{"formula": "HgBa2O2Br2(010)", "sg": "C2/m, monoclinic", "case": "4.2 Å film", "xc": "r2SCAN+D4", "theoretical E_gap [eV]": 4.0}
{"formula": "YScCu", "sg": "I4mm", "case": "(110) surface, 7.0 Å film", "xc": "DFT-HSE06", "theoretical E_gap [eV]": 0.0}
{"formula": "Ti2In", "sg": "P63/mmc", "case": "(11-20) surface, 9.4 Å film", "xc": "DFT-PBEsol", "theoretical E_gap [eV]": 0.0}
{"formula": "AgZnTe2", "sg": "I-42d", "case": "(110) surface, 6.6 Å film", "xc": "PBEsol+D3", "theoretical E_gap [eV]": 0.0}
{"formula": "GeAsSe", "sg": "C2/m, monoclinic", "xc": "HSE06+D3", "theoretical E_gap [eV]": 1.2}
{"formula": "SnMgP", "case": "(100) slab, about 9 Å thick (on the ordered crystal's own axes)", "xc": "mTASK", "theoretical E_gap [eV]": 0.0}
{"formula": "Mg2Cu4SiGeSe3S5", "sg": "Cm, monoclinic", "xc": "TASK", "theoretical E_gap [eV]": 1.6}
{"formula": "InAu2", "sg": "I4/mcm, tetragonal", "xc": "r2SCAN+D3(BJ)-ATM", "theoretical E_gap [eV]": 0.0}